DFT results

| Compound | Case | Functional | Remark | Greatest force pulling the AlF3 back [eV/Å] | Rise of the AlF3 at the greatest force [Å] | Angle of its flight from the normal (as the AlF3 comes clear) [degrees] | Kinetic energy of its lateral motion (as the AlF3 comes clear) [eV] | Kinetic energy of its rotation and vibration (as the AlF3 comes clear) [eV] | Kinetic energy of the slab (as the AlF3 comes clear) [eV] |
|---|---|---|---|---|---|---|---|---|---|
| α-Al2O3(0001) after fluorination, with 15.3 bridging F per nm² | recoil ejection of AlF3 from the surface, outward-normal kick to the whole AlF3 group incl. shared ligands, 3 Al-O and 3 F-Al bonds to the surface, Al 0.84 Å below the highest atom, 1.37 nm² cell, 0 K, one trajectory, 6.572 eV recoil | r2SCAN molecular dynamics | may be off, as the trajectory didn't conserve energy well | 6.98 | 0.450 | 1 | 0.00 | 0.57 | 0.79 |